First-principles data

Compound & Space group & Case & Functional & Remark & Result \\
\hline
Mg₇YZn₅ & Cm & neutral Mg vacancy (next to 6 Mg, 2 Y and 4 Zn), 26-atom cell, from the pure elements & hybrid DFT (HSE06) & doubtful: it includes the strain energy of another functional's geometry & defect formation energy 0.73 eV \\
PtPdAgGa & P4mm & Sn substituting for Ga, 1 in 8 & HSEsol & - & density of states within about 0.4 eV of the Fermi level 0.205 states/eV per atom \\
LaRhCuZn (112̄0) surface & R3m & 4.3 Å film & DFT (r2SCAN) & - & work function 3.81 eV \\
BaY₃Ru (001) surface & Pmma & 6.6 Å film & DFT (r2SCAN) & - & work function 2.65 eV \\
Zr₄NbCN₄ & Cm & neutral N self-interstitial, 30-atom cell & r2SCAN+SOC & - & density of states within about 0.4 eV of the Fermi level 0.302 states/eV per atom \\
Pd₄AuIn (100) surface & C2/m & 4.2 Å film & DFT-LDA & doubtful: it includes the strain energy of another functional's geometry & surface energy 1.98 J/m² \\
ordered In₀.₇₅Ga₀.₂₅As & Pmm2 & neutral Ga vacancy, 32-atom cell, from the pure elements & BEEF-vdW & - & defect formation energy 3.20 eV \\
NpOSe & P4/nmm & - & hybrid DFT (HSE06) & - & largest spin moment on one atom 2.756 μB \\
SnGe₂ (100) surface & I4̄m2 & 8.4 Å film, hydrogen-capped & DFT (r2SCAN) & - & computed smallest direct gap 0.677 eV \\
CuInGe₂O₆ & R3 & Cd on the Cu site, 1 in 4 & v2-sregTM & - & density of states within about 0.4 eV of the Fermi level 0.072 states/eV per atom \\
Ca₂Bi₃ (100) surface & C2/m & 12.0 Å film & DFT (r2SCAN) & - & surface energy 0.49 J/m² \\
Pb₃SnO₆ (112̄0) surface & R3̄ & 8.9 Å film & hybrid DFT (HSE06) & doubtful: the cells may differ in a second way, such as a distortion that only some of them made, so their differences needn't come from the stated change & computed smallest direct gap 2.264 eV \\
YbAu4 & C2/m & Cd substituting for Au, 1 in 24 & DFT (r2SCAN) & - & substitution energy -0.01 eV \\
SnSi₁₁ & P31m & neutral H interstitial, 36-atom cell, Si-rich & AM05 & doubtful: it includes the strain energy of another functional's geometry & defect formation energy 1.25 eV \\
LaMn₂SiN & Cmcm & - & N12 & not the ground state & density of states within about 0.2 eV of the Fermi level 0.736 states/eV per atom; spin polarisation near the Fermi level -20.80 %; largest spin moment on one atom 1.205 μB \\
Rb₂Li₂PbO₄ (010) surface & C2/m & 5.1 Å film & DFT (r2SCAN) & - & work function 3.57 eV \\